r²SCAN+rVV10 predicts that a film of Cmcm YSi(010) on R-3c ScBO3(10-11) has a minimum interfacial distance of 2.23 Å and an interfacial dipole shift of -0.28 eV.

r²SCAN with hybrid band edges gives a-Hf0.8Ba0.2O1.8/4H-SiC (remark: a learned potential made the glass; this method failed a lab check: barrier for electrons) a ΔE_c (Hf0.8Ba0.2O1.8 relative to 4H-SiC) of 0.825 eV.